Computed values

Crystal; Symmetry; System; Theory; Remark; Result
AsRhSb; P21/c; vacant As site; DD-RSH-CAM; -; "transition level above valence band (0/-1) 0.00 eV; transition level below conduction band (0/-1) 0.37 eV"
BaHf2O5; C2/m; Nb incorporated on the Hf sublattice, Wyckoff position 4i (0.46, 0, 0.29); DD-RSH-CAM; further charges may be stable; "transition level above valence band (+1/0) 4.35 eV; transition level below conduction band (+1/0) 2.15 eV; transition level above valence band (0/-1) 5.57 eV; transition level below conduction band (0/-1) 0.93 eV"
monoclinic ZrO2; P21/c; Ca on Zr's site next to Sr on Zr's site; DFT (r2SCAN); "the host may rearrange around Ca_Zr–Sr_Zr(-2); the host may rearrange around Sr_Zr(0)"; binding energy (positive if they attract) (Ca_Zr(-2) + Sr_Zr(0) → Ca_Zr–Sr_Zr(-2)) 0.99 eV
HfN4Zr3; R-3m; (0001) face, outermost layer half a plane of Hf, subsurface N; DFT (r2SCAN); -; outer atoms move out from slab middle (Hf) -0.23 Å